First-principles data

gas-phase formation of Mo(HCOO)F$_5$ and HF from MoF$_6$ and HCOOH by protonolysis; transition-state theory with Eckart tunneling on PW6B95-D3(BJ)//ωB97X-D3(BJ) (ωB97X-V for some structures) (remark: the same calculation in ωB97M-V missed its lab check on rates); log10 of the rate constant in cm³ molecule⁻¹ s⁻¹ (100 °C, high-pressure limit) -20.1; log10 of the rate constant in cm³ molecule⁻¹ s⁻¹ (200 °C, high-pressure limit) -18.8; log10 of the rate constant in cm³ molecule⁻¹ s⁻¹ (300 °C, high-pressure limit) -17.9; log10 of the rate constant in cm³ molecule⁻¹ s⁻¹ (400 °C, high-pressure limit) -17.2
gas-phase formation of TiHBr$_3$ and SiH$_3$SiH$_2$Br from TiBr$_4$ and Si$_2$H$_6$ via ligand exchange; transition-state theory with Eckart tunneling on r2SCAN-D4//ωB97X-D3(BJ) (remark: not checked against measurements); log10 of the rate constant in cm³ molecule⁻¹ s⁻¹ (100 °C, high-pressure limit) -29.9; log10 of the rate constant in cm³ molecule⁻¹ s⁻¹ (200 °C, high-pressure limit) -26.5; log10 of the rate constant in cm³ molecule⁻¹ s⁻¹ (300 °C, high-pressure limit) -24.2; log10 of the rate constant in cm³ molecule⁻¹ s⁻¹ (400 °C, high-pressure limit) -22.6
gas-phase formation of Ir(SiH$_3$)(CO)$_3$ and HCl from IrCl(CO)$_3$ and SiH$_4$ by silylation; transition-state theory with Eckart tunneling on PBE0-D3(BJ)//ωB97X-D3(BJ) (remark: not checked against measurements); log10 of the rate constant in cm³ molecule⁻¹ s⁻¹ (100 °C, high-pressure limit) -20.6; log10 of the rate constant in cm³ molecule⁻¹ s⁻¹ (200 °C, high-pressure limit) -19.0; log10 of the rate constant in cm³ molecule⁻¹ s⁻¹ (300 °C, high-pressure limit) -18.0; log10 of the rate constant in cm³ molecule⁻¹ s⁻¹ (400 °C, high-pressure limit) -17.2
gas-phase abstraction Cu(iPr-amd) + OH → Cu(CH3CH(CH3)NC(CH2)NCH(CH3)CH3) + H2O, iPr-amd: N,N'-diisopropylacetamidinate; transition-state theory with Eckart tunneling on PW6B95-D3(BJ)//ωB97X-D3(BJ) (remark: not checked against measurements; overstated, as the saddle lies below the reactants; the pair may be trapped as a complex); log10 of the rate constant in cm³ molecule⁻¹ s⁻¹ (100 °C, high-pressure limit) -9.3; log10 of the rate constant in cm³ molecule⁻¹ s⁻¹ (200 °C, high-pressure limit) -9.2; log10 of the rate constant in cm³ molecule⁻¹ s⁻¹ (300 °C, high-pressure limit) -9.4; log10 of the rate constant in cm³ molecule⁻¹ s⁻¹ (400 °C, high-pressure limit) -9.7
gas-phase protolysis Si(CH3)3(N(CH3)2) + HCl → SiCl(CH3)2(N(CH3)2) + CH4; transition-state theory with Eckart tunneling on r2SCAN-D4//ωB97X-D3(BJ) (remark: the same calculation in ωB97M-V missed its lab check on rates); log10 of the rate constant in cm³ molecule⁻¹ s⁻¹ (100 °C, high-pressure limit) -29.7; log10 of the rate constant in cm³ molecule⁻¹ s⁻¹ (200 °C, high-pressure limit) -26.4; log10 of the rate constant in cm³ molecule⁻¹ s⁻¹ (300 °C, high-pressure limit) -24.2; log10 of the rate constant in cm³ molecule⁻¹ s⁻¹ (400 °C, high-pressure limit) -22.6
gas-phase formation of Al(SiH$_3$)(CH$_3$)Cl and CH$_4$ from Al(CH$_3$)$_2$Cl and SiH$_4$ by silylation; transition-state theory with Eckart tunneling on CCSD(T)//ωB97X-D3(BJ) (remark: not checked against measurements); log10 of the rate constant in cm³ molecule⁻¹ s⁻¹ (100 °C, high-pressure limit) -33.9; log10 of the rate constant in cm³ molecule⁻¹ s⁻¹ (200 °C, high-pressure limit) -29.6; log10 of the rate constant in cm³ molecule⁻¹ s⁻¹ (300 °C, high-pressure limit) -26.6; log10 of the rate constant in cm³ molecule⁻¹ s⁻¹ (400 °C, high-pressure limit) -24.5
gas-phase formation of Al(C$_2$H$_5$)F$_2$ and Zn(C$_2$H$_5$)F from AlF$_3$ and Zn(C$_2$H$_5$)$_2$ via ligand exchange; transition-state theory with Eckart tunneling on ωB97M-V//ωB97X-D3(BJ) (remark: not checked against measurements; in ωB97M-V at 300 °C it's limited by the products' separation, so only an upper bound; part of the path wasn't followed, so the barrier may be higher; overstated, as the saddle lies below the reactants; the pair may be trapped as a complex); log10 of the rate constant in cm³ molecule⁻¹ s⁻¹ (100 °C, high-pressure limit) -15.6; log10 of the rate constant in cm³ molecule⁻¹ s⁻¹ (200 °C, high-pressure limit) -14.1; log10 of the rate constant in cm³ molecule⁻¹ s⁻¹ (300 °C, high-pressure limit) -13.1; log10 of the rate constant in cm³ molecule⁻¹ s⁻¹ (400 °C, high-pressure limit) -12.4
the gas-phase reaction HfCp2Cl2 + Si(OH)(NH2)3 → Hf(OSi(NH2)3)Cp2Cl + HCl, second reactant: a molecular model of a silanol on nitride; surface modeled: silicon nitride; transition-state theory with Eckart tunneling on PBE0-D3(BJ)//ωB97X-D3(BJ) (remark: not checked against measurements; overstated, as the saddle lies below the reactants); log10 of the rate constant in cm³ molecule⁻¹ s⁻¹ (100 °C, high-pressure limit) -15.8; log10 of the rate constant in cm³ molecule⁻¹ s⁻¹ (200 °C, high-pressure limit) -16.0; log10 of the rate constant in cm³ molecule⁻¹ s⁻¹ (300 °C, high-pressure limit) -16.1; log10 of the rate constant in cm³ molecule⁻¹ s⁻¹ (400 °C, high-pressure limit) -16.2
the gas-phase protolysis TaBr5 + CH3OH → Ta(CH3O)Br4 + HBr; transition-state theory with Eckart tunneling on r2SCAN-D4//ωB97X-D3(BJ) (remark: the same calculation in ωB97M-V missed its lab check on rates; overstated, as the saddle lies below the reactants); log10 of the rate constant in cm³ molecule⁻¹ s⁻¹ (100 °C, high-pressure limit) -12.1; log10 of the rate constant in cm³ molecule⁻¹ s⁻¹ (200 °C, high-pressure limit) -12.5; log10 of the rate constant in cm³ molecule⁻¹ s⁻¹ (300 °C, high-pressure limit) -12.7; log10 of the rate constant in cm³ molecule⁻¹ s⁻¹ (400 °C, high-pressure limit) -12.9
gas-phase reaction HfCl4 + Si(NH2)(OSiH3)3 → Hf(NH2)Cl3 + SiCl(OSiH3)3, second reactant: a molecular model of an amino group on oxide; surface modeled: silicon oxynitride; transition-state theory with Eckart tunneling on PBE0-D3(BJ)//ωB97X-D3(BJ) (remark: not checked against measurements; the pair has a much lower bound form, so the molecule may stay on the site instead; another of the model's groups binds in the highest saddle, which may lie too low; overstated, as the saddle lies below the reactants); log10 of the rate constant in cm³ molecule⁻¹ s⁻¹ (100 °C, high-pressure limit) -18.5; log10 of the rate constant in cm³ molecule⁻¹ s⁻¹ (200 °C, high-pressure limit) -18.4; log10 of the rate constant in cm³ molecule⁻¹ s⁻¹ (300 °C, high-pressure limit) -18.2; log10 of the rate constant in cm³ molecule⁻¹ s⁻¹ (400 °C, high-pressure limit) -18.1
gas-phase abstraction Rh(cod)Cp + OH → Rh(cyclo[CH2CH2CHCHCH2CHCHCH])Cp + H2O, cod: 1,5-cyclooctadiene; transition-state theory with Eckart tunneling on PBE0-D3(BJ)//ωB97X-D3(BJ) (remark: not checked against measurements); log10 of the rate constant in cm³ molecule⁻¹ s⁻¹ (100 °C, high-pressure limit) -13.7; log10 of the rate constant in cm³ molecule⁻¹ s⁻¹ (200 °C, high-pressure limit) -13.6; log10 of the rate constant in cm³ molecule⁻¹ s⁻¹ (300 °C, high-pressure limit) -13.5; log10 of the rate constant in cm³ molecule⁻¹ s⁻¹ (400 °C, high-pressure limit) -13.3
the gas-phase silylation Si(OCH3)4 + Si2H6 → CH3OSi(OCH3)(SiH3)OCH3 + SiH3OCH3; transition-state theory with Eckart tunneling on r2SCAN-D4//ωB97X-D3(BJ) (remark: not checked against measurements); log10 of the rate constant in cm³ molecule⁻¹ s⁻¹ (100 °C, high-pressure limit) -40.8; log10 of the rate constant in cm³ molecule⁻¹ s⁻¹ (200 °C, high-pressure limit) -35.4; log10 of the rate constant in cm³ molecule⁻¹ s⁻¹ (300 °C, high-pressure limit) -31.8; log10 of the rate constant in cm³ molecule⁻¹ s⁻¹ (400 °C, high-pressure limit) -29.3
gas-phase oxidative addition Ru(PhEt) + CH3OH → RuH(CH3O)(PhEt), PhEt: ethylbenzene; transition-state theory with Eckart tunneling on ωB97M-V//ωB97X-D3(BJ) (ωB97X-V for some structures) (remark: this method missed its lab check on rates; needs a change of spin, so may be far slower; may be far slower at low pressure); log10 of the rate constant in cm³ molecule⁻¹ s⁻¹ (100 °C, singlet path, high-pressure limit) -16.1; log10 of the rate constant in cm³ molecule⁻¹ s⁻¹ (200 °C, singlet path, high-pressure limit) -16.0; log10 of the rate constant in cm³ molecule⁻¹ s⁻¹ (300 °C, singlet path, high-pressure limit) -15.9; log10 of the rate constant in cm³ molecule⁻¹ s⁻¹ (400 °C, singlet path, high-pressure limit) -15.8
the gas-phase abstraction Ru(EtCp)2 + CH3 → Ru(cyclo[C(CH2CH2)CHCHCHCH])(EtCp) + CH4; transition-state theory with Eckart tunneling on ωB97M-V//ωB97X-D3(BJ) (remark: not checked against measurements); log10 of the rate constant in cm³ molecule⁻¹ s⁻¹ (100 °C, high-pressure limit) -19.8; log10 of the rate constant in cm³ molecule⁻¹ s⁻¹ (200 °C, high-pressure limit) -18.6; log10 of the rate constant in cm³ molecule⁻¹ s⁻¹ (300 °C, high-pressure limit) -17.7; log10 of the rate constant in cm³ molecule⁻¹ s⁻¹ (400 °C, high-pressure limit) -17.0
gas-phase oxidative addition Ru(C2H5)Cp(CO) + H2O → RuH(C2H5)Cp(OH)(CO); transition-state theory with Eckart tunneling on r2SCAN-D4//ωB97X-D3(BJ) (remark: the same calculation in ωB97M-V missed its lab check on rates; may be far slower at low pressure); log10 of the rate constant in cm³ molecule⁻¹ s⁻¹ (100 °C, high-pressure limit) -23.9; log10 of the rate constant in cm³ molecule⁻¹ s⁻¹ (200 °C, high-pressure limit) -21.7; log10 of the rate constant in cm³ molecule⁻¹ s⁻¹ (300 °C, high-pressure limit) -20.2; log10 of the rate constant in cm³ molecule⁻¹ s⁻¹ (400 °C, high-pressure limit) -19.1
gas-phase silylation Ir(C2H4)2Cp + SiH4 → Ir(C2H4)2(SiH3) + CpH; transition-state theory with Eckart tunneling on PBE0-D3(BJ)//ωB97X-D3(BJ) (remark: not checked against measurements); log10 of the rate constant in cm³ molecule⁻¹ s⁻¹ (100 °C, high-pressure limit) -28.3; log10 of the rate constant in cm³ molecule⁻¹ s⁻¹ (200 °C, high-pressure limit) -25.1; log10 of the rate constant in cm³ molecule⁻¹ s⁻¹ (300 °C, high-pressure limit) -23.0; log10 of the rate constant in cm³ molecule⁻¹ s⁻¹ (400 °C, high-pressure limit) -21.6